Simulation summary

Crystal; Space group; Functional; Result
La2Ir3Si; #166; r2SCAN; "states at the Fermi level per eV per atom of its element (La 5d) 0.49; states at the Fermi level per eV per atom of its element (La 4f) 0.091; states at the Fermi level per eV per atom of its element (Ir 5d) 0.38; states at the Fermi level per eV per atom of its element (Si 3p) 0.28"
La3IrAg2; Cmmm; r2SCAN; "states at the Fermi level per eV per atom of its element (La 5d) 1.01; states at the Fermi level per eV per atom of its element (La 4f) 0.12; states at the Fermi level per eV per atom of its element (Ir 5d) 0.37; states at the Fermi level per eV per atom of its element (Ag 4d) 0.061"
Sr3Ge3Si; #12; r2SCAN; "states at the Fermi level per eV per atom of its element (Sr 4d) 0.37; states at the Fermi level per eV per atom of its element (Ge 4s) 0.028; states at the Fermi level per eV per atom of its element (Ge 4p) 0.27; states at the Fermi level per eV per atom of its element (Si 3p) 0.11"
MnNi3; #166; r2SCAN; "states at the Fermi level per eV per atom of its element (Mn 3d) 0.38; states at the Fermi level per eV per atom of its element (Ni 3d) 0.56"